First-principles data

RPBE run on fcc Cu Σ9 (221)[11̄0] symmetrical tilt grain boundary with Ti impurity, 1 solute atom per 0.77 nm² (remark: the same calculation in r2SCAN missed its lab check) finished: segregation energy from a substitutional site in bulk Cu (negative if bound) (most stable site) = -0.16 eV